- MgSnSSe (space group R3m, #160): DFT-LDA calculated smallest valence-to-conduction band gap at the same k-point 0.535 eV